Calculated properties

Zr_Hf at the 180° domain wall on (100) in polar orthorhombic HfO2 (space group Pca2_1) (no sign change of the tetragonal X_2⁻ mode, polar layers in register, net charge 0, defect at fractional position (0, 0, 0) of the nonpolar parent, wall area 51 Å² per defect) was studied in r2SCAN on r2SCAN+rVV10 geometries (remark: not checked against measurements), where its abs(ΔE) between the two domains equals 0.001 eV. Within DFT-r2SCAN, an O atom (bonded to 1 In and 2 Ga; 3.46 Å from the defect) at an O vacancy holding one H (charge -1; as H on metal; the missing O was bonded to 4 In; nearest metals In at 1.9 Å, In at 2.0 Å, In at 2.5 Å, In at 2.7 Å and Ga at 3.6 Å) in low-density a-InGaZnO4 (ρ = 5.53 g/cm³) (remark: not checked against measurements; a learned potential made the glass; metals trap two of the electrons, and in HSE06 such forms are almost never as stable as charge +1; includes a lasting rearrangement of the glass; without the cell's charged background, about 0.2 eV higher per unit of positive charge; with the core hole its sign may differ) is found to have an initial-state contribution to the O 1s binding energy shift from the average over O atoms in the defect-free film of 0.46 eV and an O 1s BE shift (initial state only, same atom, defective minus pristine) of -0.17 eV. gaseous BH3(OH2) (name: aquatrihydridoboron) was studied in ωB97M-V//ωB97X-D3(BJ), where its energy of the optimised cation relative to the vertically ionised molecule equals -1.59 eV. Within DFT-HSE06, a Si-for-Al substitution in alpha-Al2O3 (charge 0, spin 1/2, about C3 symmetry, nucleus: Al with 6 O at 1.85 to 1.97 Å, 3.14 Å from the atom with the most spin, mean of 3 alike) (remark: this charge is never the stable one) is found to have a ²⁷Al quadrupolar coupling constant of 1.89 MHz, an EFG asymmetry parameter η of 0.85, an integrated spin magnetization in the atom's Voronoi volume of 0.002 electrons, a s-projected spin magnetization within the atom's PAW sphere of 0.001 electrons and a p contribution to the site's PAW-sphere spin magnetisation of 0.001 electrons. a hydroxylated bixbyite In2O3(111) slab with 3.4 OH_br per nm² plus 0.6 adsorbed HF per nm² (simulation cell with a 1.78 nm² cross-section parallel to the surface) was studied in r2SCAN+rVV10 (remark: from a provisional projection), where its back-bond strength as mean ICOHP before modification, In–O bonds that stay intact at surface In bonding to 1 added F equals -3.73 eV and its back-bond strength as mean ICOHP after modification, intact In–O bonds of surface In bonded to 1 added F equals -3.29 eV. an interfacial Ge dangling bond (Si₂Ge back-bonds) at SiO2 on unstrained Si0.75Ge0.25(001) (0.9 Å into the Si0.75Ge0.25 from interface 1, total charge +1, reaction: Ge-H + H on an anion → bare Ge + H2) was studied in HISS (remark: one path at one site in one model; the same calculation in HSE06 missed its lab check), where its reverse activation energy equals 0.47 eV. gaseous AuI2 (name: gold diiodide) was studied in ωB97M-V//ωB97X-D3(BJ) (remark: not checked against measurements; a ground state's spin is unsure), where its IP_ad equals 8.61 eV. Within PBE0-D3(BJ)//ωB97X-D3(BJ), the gas-phase dissociative ionization e⁻ + ScCl2(SH) → ScCl(SH) + Cl⁺ + 2 e⁻ (remark: not checked against measurements) is found to have a 0 K thermochemical threshold energy of 18.12 eV. Within r2SCAN+rVV10 + SOC, Ga_In defect in a free-standing InSe monolayer (remark: such values missed their lab check) is found to have a (2+/1+) level relative to the valence band maximum of -1.08 eV, a (2+/1+) level's depth below the conduction band minimum of 3.13 eV, a charge-state transition energy E(+2/+1) on the absolute vacuum scale of -7.32 eV, a (1+/0) level relative to the valence band maximum of -0.27 eV, a donor ionization energy (1+/0) of 2.32 eV and a charge-state transition energy E(+1/0) on the absolute vacuum scale of -6.51 eV. Within DFT-PBEsol, the ledge along [011] on the (100) surface terminated by the Al layer of NiAl (space group Pm-3m, cubic) (unreconstructed, one layer high, from the vicinal (6 -1 1) surface with terraces 12.2 Å wide, third lowest-energy edge termination in PBEsol at midway chemical potentials, whose least coordinated atom is Al with 4 neighbours, with 1 more Al atom per period than the crystal and its terraces would have, mean over the Al atoms with 9 neighbours within 2.98 Å) is found to have a displacement Δz from the ideal bulk site along the outward normal of the vicinal surface of 0.00 angstrom and a mean bond-length relaxation (d − d_bulk)/d_bulk of -0.1 %. Within PBE0-D3(BJ) on r2SCAN+rVV10 geometries, one N2 molecule in fluorinated silica glass (SiOF) at 7 at.% F (simulated as Si36F8O68) (lowest-energy solute site in one amorphous cell, centred 3.04 Å from the nearest atom of the solute-free host, minimum solute–host separation r(N–F) = 3.05 Å) (remark: not checked against measurements; the glass is a bond-switching model) is found to have a dissolution energy (referenced to the free gas, negative if favorable) of -0.24 eV. Within DD-RSH-CAM, the Ta interstitial in B4 ZnO (remark: this charge state isn't settled) is found to have a Ta–O nearest-neighbour bond length for charge +5 of 1.95 angstrom and a Ta–O nearest-neighbour bond length for charge +4 of 1.95 angstrom. the loss of one H atom from adsorbed NH3 to the Rh(111) surface, leaving NH2* and H*, at a nitrogen precoverage of 6.0 atoms per nm² (1.01 nm² of surface per periodic cell) was studied in rev-vdW-DF2 (remark: the layer has a lower arrangement that the search missed), where its N-H bond length in the transition state (breaking bond) equals 1.75 angstrom, its imaginary frequency of the transition state (magnitude, rigid slab) equals 810 1/cm, its net Bader charge of the adsorbate at the transition state equals -0.11 e and its ZPE(TS) − ZPE(reactant state) equals -0.29 eV. Within r2SCAN with HSE06 band edges, interstitial Co in beta-MoSi2 (space group P6222) (in the growth that favours it most, with chemical potentials relative to the elements of -0.5 eV for Co) (remark: an unsure finite-size correction; a lower state may be missing; not checked against measurements) is found to have a formation energy at the VBM for charge state -1 of 2.79 eV and a ΔH_f (E_F = E_VBM + E_g/2) of 2.53 eV. SiH3N(CH3)2_ads → SiH2N(CH3)2_ads + H_ads on silicon-terminated tetragonal WSi2(112) was studied in RPBE//rev-vdW-DF2 (remark: not checked against measurements), where its reaction energy at infinite separation of the adsorbed species equals -1.12 eV. An O atom (bonded to 1 In and 3 Zn; 3.71 Å from the defect) at interstitial H (charge -1; as a hydroxyl; nearest metals Zn at 2.3 Å, Zn at 2.4 Å, Zn at 2.5 Å, In at 2.8 Å and Zn at 3.0 Å) in a-In-Zn-O (cation ratio In:Zn = 1:2) was studied in DFT-r2SCAN (remark: such values missed their lab check; a learned potential made the glass; metals trap two of the electrons, and in HSE06 such forms are almost never as stable as charge +1), where its ¹⁷O quadrupolar coupling constant C_Q equals 2.35 MHz and its EFG asymmetry parameter η equals 0.53. H2 adsorbed on a free monolayer of MoS2 (coverage 0.72 per nm², intact) was studied in r2SCAN+rVV10, where its shortest adsorbate-surface H(ads)···S(surf) contact (non-bonded) equals 3.20 angstrom and its largest H-H bond length change upon adsorption equals 0.001 angstrom. V_O with added H near the a-HfO2/a-In3GaZn2O8 interface (0.5 Å from interface 1 on the amorphous In3GaZn2O8 side) was studied in DFT-HSE06 (remark: one site in one model; the passivant doesn't stay bonded at the defect; this method missed its lab check), where its isotropic hyperfine coupling constant A_iso of the 69Ga nucleus with the most spin density, charge state +2 equals 954.4 MHz. Within scalar-relativistic MP2, a free pair of neutral chlorine and iron atoms (lowest-energy spin-unrestricted solution found) (remark: less sure, as one determinant describes the pair poorly; unlike r2SCAN's) is found to have a number of spin-up minus spin-down electrons with the atoms 1.8 Å apart of 5. Within r2SCAN+rVV10, an unsupported 7-cation-layer HfO2 (100) slab cleaved from the monoclinic P21/c phase (before adsorption) (remark: not checked against measurements) is found to have a surface stress σ_s parallel to the 5.18 Å side of the cell (+ tensile, − compressive) of 1.94 N/m, a surface stress perpendicular to the 5.18 Å cell edge (tensile positive) of 1.85 N/m and an absolute off-diagonal component of the surface stress tensor, with one axis along the 5.18 Å cell edge of 2.76 N/m. Pd substituting for one Si atom at a depth of 4.4 Å in Si-terminated C54 TiSi2(111) (lattice parameters a < b < c) was studied in rev-vdW-DF2 (remark: this method missed its lab check on pure metals; the clean surface is partly reconstructed), where its substitution energy of Pd for Si relative to bulk Pd and bulk Si equals 0.70 eV. Within DFT-r2SCAN, germanium-doped P6₃mc GaN with 2.08% substitution on the gallium sublattice (9.2×10²⁰ dopant atoms/cm³) (neutral dopants in a periodic supercell, undoped r2SCAN lattice parameters, without SOC) (remark: not checked against measurements) is found to have a VBM energy of the doped crystal relative to the pristine VBM, after alignment at the host cores of -0.039 eV, a VBM spectral weight of 98 %, a Ge character of the VBM of 0.1 %, a change in CBM energy due to doping, with the host atom cores as reference of -0.084 eV, a remaining spectral weight at the bottom of the conduction band of 99 % and a germanium character of the conduction band edge of 1.6 %. The Al interstitial in wurtzite GaN was studied in DFT-r2SCAN, where its Al–N nearest-neighbour bond length for charge +3 equals 1.90 angstrom and its Al–N nearest-neighbour bond length for charge +1 equals 1.90 angstrom. The etch step (*O)3SiH + HCl(g) → (*O)3SiCl + H2(g) (HCl replacing H) on α-cristobalite SiO2(101) with 4.9 Si-H per nm² (1.63 nm² cell) was studied in RPBE//r2SCAN+rVV10 (remark: r2SCAN+rVV10 missed its lab check on barriers), where its E(TS) − E(adsorbed reactants) equals 1.85 eV, its E(TS) − E(separated reactants) equals 1.92 eV, its reverse barrier from the adsorbed products equals 2.57 eV and its largest forward energy span between any two states of the reaction profile, including desorption equals 1.92 eV. the reaction H2* + Cl* → HCl* + H* on Al-terminated θ-CuAl2(001) was studied in rev-vdW-DF2 (remark: not checked against measurements), where its reaction energy at infinite separation of the adsorbed species equals 1.35 eV. Within DFT-r2SCAN, a H–N defect pair (H_i–N_O) in HfSiO4 (space group I41/amd, tetragonal) (charge 0, C1 symmetry, local vibrational mode: the highest of 3, mainly a stretch of N-H) is found to have a harm. freq. of 3366 1/cm, a harmonic vibrational frequency of the deuterated defect (H → D) of 2453 1/cm and a localised-mode wavenumber in the harmonic approximation for ¹⁵N rather than ¹⁴N on the defect's N site of 3359 1/cm. Within BEEF-vdW on rescaled rev-vdW-DF2 geometries, Ti in place of one Al atom in the top plane of the Al-terminated Al3Ti(110) surface (remark: the same calculation in rev-vdW-DF2 missed its lab check on pure metals) is found to have a substitution energy of Ti for Al relative to bulk Ti and bulk Al of 1.08 eV and an energy change on moving the impurity to this site from an equivalent site 5.4 Å below the surface of 0.29 eV. Be interstitial in a-Al2O3 (q = 0, average of the lowest-energy sites of the cells) was studied in DFT-r2SCAN (remark: a learned potential made the glass), where its Bader effective charge of Be, positive for electron loss equals 1.69 e and its total magnetisation equals 0 Bohr magnetons. Si-O scission by OH⁻(aq) in Si(OH)3-OZr(OH)3 (Zr silicate cluster) (3 extra explicit H2O, [etchant] = 1 M, associative pathway) was studied in B3LYP-D4/C-PCM (remark: this method missed its lab check; the metal has fewer neighbors than in many solids, so may react far more easily than its film; the metal may hold too few waters; forms with a further bridge, which can be much lower, were left out), where its ΔG(lower → upper point) at T = 25 °C using the barrier-determining pair from ωB97M-V equals 95.7 kJ/mol. ScBr adsorbed on the mixed aluminum/scandium-terminated (111) face of Al3Sc already carrying 13.8 aluminum adatoms per square nanometer (1.16 nm² of surface per periodic cell) was studied in rev-vdW-DF2, where its sum of net atomic Bader charges over the adsorbate equals 0.73 e, its ΔWF on adsorption equals 0.54 eV and its largest harmonic frequency of the adsorbed species equals 347 1/cm. Within transition-state theory on optB88-vdW//r2SCAN+rVV10, (cyclopentadienyl)tris(dimethylamido)hafnium adsorbed on a full inhibitor layer of butylamine (bound by BuNH2 → C4H10N* + ½ H2; 6.1 per nm²), less one molecule per cell, on Cu (111), bare (cell footprint 1.48 nm²) (remark: not checked against measurements; with estimated vibrations) is found to have a decadic logarithm of the molecular desorption rate constant in s⁻¹ at 150 °C of 11.2 and a decadic logarithm of the molecular desorption rate constant in s⁻¹ at 250 °C of 12.7. Within r2SCAN+rVV10, wurtzite AlN containing 8.33 at.% ytterbium relative to total cations (unstressed, disorder represented by a single Al44Yb4N48 quasirandom cell) (remark: this method missed its lab check) is found to have a high-frequency dielectric constant perpendicular to the c axis of 4.41 and an ε∞ (E ∥ c) of 4.60.